cubic Y2O3 (Ia-3), vacancy–N complex (V_O–N_O), charge 0, spin 1/2, about C1 symmetry, nucleus: Y with 4 O at 2.19 to 2.38 Å and 1 N at 2.20 Å, 3.71 Å from the atom with the most spin by HSE06 (remark: hardly checked against measurements for such a metal; the orbital term is left out, and may be large; the isotropic part lacks core polarization) -> isotropic part of the ⁸⁹Y hyperfine tensor -15.1 MHz, Y-89 axial HFCC b (A∥ = a_iso + 2b) -3.60 MHz